Calculated properties

GGA-PBEsol predicts that a neutral aluminum antisite on the indium site (site 4 of 4) in Al2In2AsSb3 (Pm, No. 6) (32-atom supercell) has a calculated energy of the lowest unoccupied state relative to the highest occupied state of 0.110 eV.
rev-vdW-DF2 gives the neutral molybdenum vacancy (next to 1 S, 2 Se and 3 Te) in Mo4S3Se2Te3 (Cm, No. 8) (24-atom supercell) a calculated energy of the lowest unoccupied state relative to the highest occupied state of 0.000 eV.
GGA-PBEsol gives the neutral beryllium vacancy in BeSiP2 (R3m, No. 160) (52-atom supercell) (remark: doubtful: the moment doesn't fit the electron count, so bands are partly filled on this k-mesh) a calculated energy of the lowest unoccupied state relative to the highest occupied state of 0.000 eV.
rSCAN predicts that germanium incorporated on the gallium sublattice (next to 2 P and 2 Sb) in AlGa3PSb3 (Cm, No. 8) (Ge doping level: 16.7%) has a calculated energy of the lowest unoccupied state relative to the highest occupied state of 0.000 eV.
HSE gives a neutral N vacancy (site 1 of 6) in InGa2Al3N6 (P1) (24-atom cell) a calculated energy of the lowest unoccupied state relative to the highest occupied state of 0.000 eV.
r²SCAN+D4 gives Zn substituting for Ga (next to 1 As and 3 Sb) in Ga2AlAs2Sb (P3m1) (12.5% Zn) a calculated energy of the lowest unoccupied state relative to the highest occupied state of 0.000 eV.
PBE0@PBE gives a neutral arsenic antisite on the aluminum site (next to 2 As and 2 P) in ordered AlP0.25As0.75 (Pmm2, No. 25) (32-atom supercell) a calculated energy of the lowest unoccupied state relative to the highest occupied state of 1.262 eV.
HSE predicts that the neutral sulfur vacancy (next to 3 Mo) in MoSnS4 (P-6m2, No. 187) (24-atom supercell at +2.4% (0001) epitaxial strain) (remark: doubtful: the moment doesn't fit the electron count, so bands are partly filled on this k-mesh) has a calculated energy of the lowest unoccupied state relative to the highest occupied state of 0.000 eV, a cell spin magnetic moment of 2.5 Bohr magnetons and a maximum site-projected spin moment of 0.996 Bohr magnetons.
GGA-PBEsol gives Mg substituting for Y in YSc2N3 (Pmmm) (1 in 4) a calculated energy of the lowest unoccupied state relative to the highest occupied state of 0.000 eV.
GGA-PBE predicts that GaAlBAs3 (P3m1) has a calculated energy of the lowest unoccupied state relative to the highest occupied state of 0.157 eV and a calculated widest DOS gap near the Fermi level E_F of 0.300 eV.
GGA-PBEsol predicts that the neutral aluminum vacancy in AlGaNP (P3m1, No. 156) (36-atom supercell) has a calculated energy of the lowest unoccupied state relative to the highest occupied state of 0.000 eV.
GGA-PBE predicts that gallium incorporated on the tungsten sublattice (site 2 of 4) in ordered WSe1.25Te0.75 (P3m1, No. 156) (1/12 substitution) has a calculated energy of the lowest unoccupied state relative to the highest occupied state of 0.000 eV.
PW91 gives the neutral silicon vacancy in zinc-blende Si0.5Sn0.5 (32-atom supercell) (remark: doubtful: the moment doesn't fit the electron count, so bands are partly filled on this k-mesh) a calculated energy of the lowest unoccupied state relative to the highest occupied state of 0.000 eV.
HSE gives neutral hydrogen at an interstitial site in AlInCu2O4 (C2/m, No. 12) (32-atom supercell, -0.5% in-plane biaxial strain, (001)-oriented in the ordered crystal's frame) a calculated energy of the lowest unoccupied state relative to the highest occupied state of 1.428 eV, a cell spin magnetic moment of 1 Bohr magnetons and a maximum site-projected spin moment of 0.246 Bohr magnetons.
WC predicts that the neutral germanium vacancy (site 11 of 11) in Ge11Si (P1, No. 1) (24-atom supercell) has a calculated energy of the lowest unoccupied state relative to the highest occupied state of 0.000 eV.
GGA-PBE gives a neutral tellurium antisite on the selenium site in CdHgSeTe (R3m, No. 160) (28-atom supercell) a calculated energy of the lowest unoccupied state relative to the highest occupied state of 0.000 eV.